Relaxed structures from a DFT study of these cases:
- cleavage on the (0001) plane of Re (P63/mmc)
- the (0001) surface of Re (P63/mmc); cut between atomic planes 2.23 Å apart

They can include metastable forms, forms that only their symmetry keeps from distorting, and reference structures, such as a clean host or a free molecule. Many lattices were held, and may come from another functional. Learned potentials proposed many of the starting structures, and made any amorphous part.

A slab (8 Re atoms), relaxed in r2SCAN with the first 2 atoms held:
8
Lattice="2.7564 0 0 1.3782 2.3871 0 0 0 28.1" pbc="T T F"
Re 1.378 0.795 12.942
Re 2.756 1.591 15.173
Re 2.749 1.595 6.362
Re 1.37 0.798 8.449
Re 2.756 1.591 10.762
Re 1.378 0.795 17.353
Re 2.748 1.588 19.667
Re 1.37 0.792 21.753
